Simulation summary

Crystal; Space group; System; Functional; Remark; Result
monoclinic HfO2; -; Sc_Hf-Sc_Hf associate, charge -1, spin 1/2, about C1 symmetry, nucleus: O with 2 Hf at 2.02 to 2.11 Å and 1 Sc at 2.06 Å, 2.77 Å from the atom with the most spin; HSE06 hybrid DFT; this charge is never the stable one; "principal component of A(¹⁷O) with the smallest absolute value -0.59 MHz; principal component of A(¹⁷O) with the second-largest magnitude -0.77 MHz; largest-magnitude principal value of the ¹⁷O hyperfine tensor -15.6 MHz; core spin-polarisation contribution to A_iso(¹⁷O) 4.00 MHz"
Si2N2O; Cmc21; Al on Si's site next to P on Si's site, charge +1, spin 1/2, about C1 symmetry, nucleus: O with 2 Si at 1.61 to 1.64 Å, 2.65 Å from the atom with the most spin; HSE06 hybrid DFT; -; site-projected net spin of p character (PAW sphere) 0.022 electrons